First-principles data

At the r²SCAN+rVV10 level, Sb₂Se₂S (R3m) shows a m* of holes parallel to the (001) plane of 0.52 m₀ and a m_h* along c of 0.54 m₀.

At the r²SCAN level, Ti₂Co₂Sn (R3̄m) shows an interband part of Im ε(ω) at a photon energy of 0.5 eV of 16, an interband part of Im ε(ω) at a photon energy of 0.75 eV of 14, an interband part of Im ε(ω) at a photon energy of 1 eV of 17, an interband part of Im ε(ω) at a photon energy of 1.25 eV of 23, an interband part of Im ε(ω) at a photon energy of 1.5 eV of 23 and an interband part of Im ε(ω) at a photon energy of 2 eV of 25.